Calculated properties

Within LAK with a full core hole on r2SCAN geometries, an O atom (neighbours Ga at 1.85 Å (which has 4 O), Ga at 1.89 Å (4 O), In at 2.15 Å (6 O); 2.51 Å from the defect) at an O vacancy (charge +2; the missing O was bonded to 2 Ga and 1 Zn; nearest metals Zn at 1.6 Å, Ga at 2.3 Å, Ga at 2.3 Å, Ga at 2.6 Å and Ga at 3.2 Å) in amorphous InGaZnO4 (remark: such values missed their lab check; a learned potential made the glass) is found to have a shift of the onset of the O K-edge absorption (relative to the same atom without the defect) of 0.08 eV and a shift of the centroid of the O K-edge absorption (relative to the same atom without the defect) of -0.35 eV.